With rev-vdW-DF2, we obtain for hydrogen loss from adsorbed CH2CHNH2 (CH2CHNH2* → CHCHNH2* + H*) on the Ni/Si-terminated NiSi(010) slab with bulk axes b < a < c (remark: this method missed its lab check) a transition-state energy relative to the adsorbed reactant of 1.55 eV and an ETS relative to the gas-phase reactant of -0.85 eV.
Calculations on the reaction Ru(acac)3* → Ru(acac)2* + acac* on Ru(10-15) precovered with 5.9 Al per nm² (1.69 nm² cell, acac: acetylacetonate) with r2SCAN+rVV10//rev-vdW-DF2 (remark: the same calculation in rev-vdW-DF2 missed its lab check on clean surfaces' barriers; a lower path, on which other bonds change too, may exist) yield a transition-state energy relative to the adsorbed reactant of 1.71 eV and an ETS relative to the gas-phase reactant of -1.57 eV.
Calculations on bond scission in adsorbed NHNH to give 2 NH* on Rh(100) with r2SCAN+rVV10//rev-vdW-DF2 (remark: the same calculation in rev-vdW-DF2 missed its lab check) yield a transition-state energy relative to the adsorbed reactant of 0.91 eV and an ETS relative to the gas-phase reactant of -2.57 eV.
Calculations on the reaction Ru(Cp)* → Ru* + (Cp)* on Al/Ru-terminated RuAl(110) with rev-vdW-DF2 (remark: this method missed its lab check; a much lower path may exist; DFT didn't follow the whole path) yield a transition-state energy relative to the adsorbed reactant of 1.50 eV.
With optB88-vdW//rev-vdW-DF2, we obtain for the reaction CH3OH* → CH3* + OH* on Ir(111) precovered with 1.9 hfac per nm² (1.61 nm² cell, hfac: hexafluoroacetylacetonate) (remark: the same calculation in rev-vdW-DF2 missed its lab check on clean surfaces' barriers) a transition-state energy relative to the adsorbed reactant of 2.15 eV and an ETS relative to the gas-phase reactant of 1.15 eV.
Calculations on the surface reaction CHC(C)NH_ads → CHC(C)N_ads + H_ads on CoSi2(110), Co/Si termination with optB88-vdW//rev-vdW-DF2 (remark: the same calculation in rev-vdW-DF2 missed its lab check) yield a transition-state energy relative to the adsorbed reactant of 1.03 eV.
Calculations on the surface reaction CH3CH2OH(ads) → CH3CH2O(ads) + H(ads) on Cp-covered Mo(110) (2.3 Cp nm⁻²) (slab cell with a surface area of 1.75 nm²) with r2SCAN+rVV10//rev-vdW-DF2 (remark: the same calculation in rev-vdW-DF2 missed its lab check on clean surfaces' barriers) yield a transition-state energy relative to the adsorbed reactant of 0.29 eV and a transition-state energy relative to the separately adsorbed products of 2.01 eV.
Calculations on the reaction CH3C(CH2)CH2* → tmm* + H* on Al-terminated Ni2Al3(10-11) (tmm: trimethylenemethane) with optB88-vdW//rev-vdW-DF2 (remark: the same calculation in rev-vdW-DF2 missed its lab check) yield a transition-state energy relative to the adsorbed reactant of 0.91 eV.
With r2SCAN+rVV10//rev-vdW-DF2, we obtain for the surface reaction CH2C(CH2)NCHCHN_ads → CH2C(CH2)N_ads + CHCHN_ads on NiAl(100), Al termination (remark: the same calculation in rev-vdW-DF2 missed its lab check) a transition-state energy relative to the adsorbed reactant of 1.37 eV.
Calculations on the reaction Cu(CF2C(O)CHC(CF3)O)(hfac)* → Cu(hfac)* + CF2C(O)CHC(CF3)O* on Al/Cu-terminated η2-CuAl(001) (axes b < c < a) (hfac: hexafluoroacetylacetonate) with optB88-vdW//rev-vdW-DF2 (remark: the same calculation in rev-vdW-DF2 missed its lab check; the barrier may be too low, as DFT didn't follow the whole path) yield a transition-state energy relative to the adsorbed reactant of 0.15 eV.
Calculations on bond scission in cyclo[CH(SiCl2)CHCHCHCH]* giving (Cp)* and SiCl2* on the Si-terminated (210) facet of HfSi (cell edges b < c < a) with RPBE//rev-vdW-DF2 yield a transition-state energy relative to the adsorbed reactant of 0.47 eV.